First-principles data

CdZn2Se3 (P3m1) (P = 4.5 GPa) was studied in HSE, where its V/N equals 23.4 Å^3/atom.

Within PET-OMat-S (machine-learned potential), HfPdCuGe2 (I-4m2) is found to have a Hill-averaged shear modulus G_H of 23.75 GPa, a Hill Young's modulus E_H of 67.31 GPa, a C11 of 141.2 GPa, a C12 of 132.2 GPa, a C13 of 123.3 GPa and a C33 of 190.0 GPa.

Within r²SCAN, MgZrIrIn (F-43m) (+3% biaxial strain in the (001) plane, other dimensions held) (remark: without LO-TO splitting) is found to have a highest optical phonon frequency at Γ of 271 cm-1.

Within HSE, Pb4SnS4Se (R-3m) (under biaxial strain of -2% in the (0001) plane) is found to have a calculated VBM–CBM gap of 0.21 eV.

Within HSE, Ti2MoSb (P4/mmm) is found to have a density of electronic states g(E) within roughly 0.2 eV on either side of the Fermi level of 0.548 states/eV per atom and an average v_F of 4.403 10⁵ m/s.

Within HSE, LiSrAs (P4/nmm) is found to have a calculated lowest direct band-gap energy E_dir of 1.497 eV.

Cu2GeSTe2 (Imm2) was studied in HSE, where its V/N equals 24.0 Å^3/atom.

Sn3PbSi2 (Imm2) (+1.2% biaxial strain in the (100) plane) was studied in TPSS, where its density of electronic states g(E) within roughly 0.2 eV on either side of the Fermi level equals 0.098 states/eV per atom.

LaHfGa2 (Cmmm) was studied in revTPSS, where its calculated VBM–CBM gap equals 0.00 eV.

Within PET-MAD-S 1.6 (machine-learned potential), Au2GeSSe2 (Imm2) is found to have a V/N of 23.9 Å^3/atom.

Within HSE06+D3(BJ), ZrSe2 (R-3m) is found to have a calculated VBM–CBM gap of 0.91 eV. Experiment gives ZrSe2 (1T, P-3m1) a band gap of 1.1 eV.

Within r²SCAN+rVV10, CsClF6 (R-3m) (under uniaxial strain of -1% in the [11-20] direction) is found to have a strain energy of 0.080 meV/atom and a uniaxial stress (tension positive) of -0.159 GPa.

Within MS1, Zr2W2C3 (Imm2) (remark: doubtful: it includes the strain energy of another functional's geometry) is found to have a heat of formation of -0.27 eV/atom.

ScRhCuZn (F-43m) was studied in optB88-vdW, where its heat of formation equals -0.51 eV/atom.

Within r²SCAN+D3(BJ), ordered Sn0.75Ge0.25S0.5Se1.5 (P3m1) (under uniaxial strain of -2.4% in the [1-100] direction) (remark: doubtful: the gap is so narrow that the bands may be crossed or inverted) is found to have a calculated VBM–CBM gap of 0.05 eV.

Within HSEsol, Te3SeO8 (C2) (P = 8 GPa) is found to have a calculated VBM–CBM gap of 4.25 eV.

Within r²SCAN, In4Al2N5As (P3m1) is found to have a V/N of 15.7 Å^3/atom.

LuTiNO2 (I212121) was studied in r²SCAN+D3(BJ)-ATM, where its V/N equals 11.2 Å^3/atom.

Within r²SCAN+rVV10, RuAu5 (Cmmm) is found to have a density of electronic states g(E) within roughly 0.2 eV on either side of the Fermi level of 0.589 states/eV per atom, a spin polarization P close to the Fermi level of -52.82 % and a highest spin magnetic moment among all atomic sites of 1.950 Bohr magnetons.

Within HSE, WGe2 (I4/mmm) (ε = +1% along [110], all other strain components zero) is found to have a calculated VBM–CBM gap of 0.00 eV.

Within r²SCAN, ErInCu4 (F-43m) is found to have a calculated VBM–CBM gap of 0.00 eV.

Within HSE, MnSnBr6 (R-3) is found to have a magnetic moment per atom of 0.00 Bohr magnetons per atom.

Within PBEsol+DMFT, SrRh2SiAs (I4mm) is found to have a maximum PM-phase persistent d-shell moment of 0.069 Bohr magnetons, an instantaneous d-shell moment (maximum over sites) of 1.160 Bohr magnetons and a mass enhancement m*/m of 1.078.

Within DFT-LDA, Ti6Ga2C (P4/mmm) (under uniaxial strain of -2% in the [001] direction) is found to have a density of electronic states g(E) within roughly 0.2 eV on either side of the Fermi level of 1.062 states/eV per atom, a strain energy of 2.910 meV/atom and a uniaxial stress (tension positive) of -2.941 GPa.